Calculated properties

crystal, space group, system, functional, remark, result
ordered Mg0.5Zn0.5S, P-4m2, Zn antisite on the S site, r2SCAN with HSE06 band edges, further charges may be stable, unpaired electrons (charge +4) 0.00; unpaired electrons (charge +2) 0.00; unpaired electrons (charge +1) 1; unpaired electrons (charge 0) 0.00; unpaired electrons (charge -1) 1
C21H14BrClN2, P-1, Cl vacancy, r2SCAN+rVV10 with HSE06 band edges, -, unpaired electrons (charge 0) 1; unpaired electrons (charge -1) 0.00
MgZnO2, P3m1, Mg vacancy, r2SCAN with HSE06 band edges, -, unpaired electrons (charge -1) 1; unpaired electrons (charge -2) 0.00
2H-CuO2Y, -, H at an interstitial site, r2SCAN with HSE06 band edges, -, unpaired electrons (charge +1) 0.00; unpaired electrons (charge 0) 1; unpaired electrons (charge -1) 0.00
AuCaSe3Y, P21/m, Y vacancy, r2SCAN with HSE06 band edges, further charges may be stable, unpaired electrons (charge -2) 1; unpaired electrons (charge -3) 0.00
CdAl4As4Se, R3m, As on Se's site, r2SCAN with HSE06 band edges, further charges may be stable, unpaired electrons (charge 0) 1; unpaired electrons (charge -1) 0.00
Mg3MoN4, Pmn21, "Fe on Mg's site, site 4b at 0.25 0.33 0.5", r2SCAN with HSE06 band edges, -, unpaired electrons (charge +2) 4; unpaired electrons (charge +1) 5; unpaired electrons (charge 0) 4; unpaired electrons (charge -1) 3
PtO2, P63mc, interstitial Li, r2SCAN+rVV10 with HSE06 band edges, further charges may be stable, unpaired electrons (charge +1) 0.00; unpaired electrons (charge 0) 1